First-principles data

At the r2SCAN + spin-orbit coupling level, LaPdSn in Pnma, no. 62 (r2SCAN structure, axes b < a < c) shows a mean Fermi velocity of 3.19 ×10⁵ m/s.
At the optB88-vdW//r2SCAN+rVV10 level, the reaction Mo(CO)6 → Mo(CO)6* (between the inhibitors) at a full inhibitor layer of (dimethylamino)trimethylsilane (bound by SiMe3(NMe2) → SiC5H14N* + ½ H2; 2.0 per nm²) on pristine Mo(110) (1.54 nm² cell) (remark: not checked against measurements; the inhibitors move aside, over an unknown barrier; the top may be a constrained point on the way into the layer) shows a transition-state energy (relative to the separated reactants) of 0.40 eV.
According to DFT (r2SCAN), polar orthorhombic (Pca21) HfO2 with Sr on 3.12% of the cation sites and compensating vacancies on 1.56% of the O sites ((111) film at -3% biaxial strain, one quasi-random Hf31SrO63 cell, single domain, axis 1 the long one and 3 along the polarization as counted from fluorite) (remark: not checked against measurements) has a piezoelectric constant d33,f of a clamped film (along its normal) of -4.69 pm/V.
At the DFT (r2SCAN) level, the N-Ga pair (N_O–Ga_Zn) in GaInO₄Zn in P2/m, no. 10 (Ga and Zn ordered in rows, charge 0, on the O site with 2 Ga at 1.89 to 1.90 Å and 2 Zn at 1.99 to 2.34 Å) (remark: such values missed their lab check) shows an initial-state O 1s binding-energy shift from the perfect crystal (one atom 4.0 Å from the defect's centre) of -0.01 eV and an initial-state O 1s binding-energy shift from the perfect crystal (mean over 2 atoms 4.5 Å from the defect's centre) of -0.10 eV.
According to r2SCAN with HSE06 band edges + a polaron self-interaction correction, interstitial Si in rutile O₂Ti (in the growth that favours it most, with chemical potentials relative to the elements of -1.65 eV for Si) (remark: a lower state may be missing; not checked against measurements) has a formation energy with Fermi level at valence band top (charge +3) of -7.68 eV.
At the r2SCAN+rVV10//rev-vdW-DF2 level, the formation of CH₃* and an adsorbed nitrogen atom from CH₃N* on silicon-terminated C49-type TiSi₂(021) (Miller indices for a < c < b) (remark: the same calculation in rev-vdW-DF2 missed its lab check) shows an activation barrier from the adsorbed reactant of 1.89 eV.
At the RPBE-D3//r2SCAN+rVV10 level, tBuNH2 adsorbed on β-Si3N4(0001) with 6.0 NH2 and 6.0 NH per nm² (coverage 0.67 per nm², intact) (remark: not checked against measurements) shows an adsorption energy (negative if bound) of -0.53 eV.
According to ωB97X-D3(BJ), gaseous RuH2(CO) (name: carbonyldihydridoruthenium) has a Ru-H distance (center to ligand) of 1.547 Å, a Ru-C distance of 1.774 Å, a C-Ru-H angle of 85 degrees and a H-Ru-H angle of 89 degrees.